| Formula | Functional | Remark | Minimum Ru-Ru bond length between adsorbate and surface [Å] | Minimum adsorbate–surface F–Ru distance [Å] | Longest Ru-F bond length in the adsorbate [Å] |
|---|---|---|---|---|---|
| RuF₃ on the (0001) surface of ruthenium | rev-vdW-DF2 | some starts fell apart, so it may be short-lived | 2.40 | 2.09 | 2.09 |